We ran DFT-PBEsol on Na substituting for Ag in phi-AgIn2 (I4/mcm, No. 140) (doped with 25% sodium) and found that its electronic DOS in a window of about ±0.4 eV centered on the Fermi energy is 0.386 states/eV per atom.
We ran PET-MAD-S 1.6 (machine-learned potential) on ordered Hg0.5Zn0.5Te (Pna2_1, No. 33) and found that its volume is 31.8 Å^3/atom.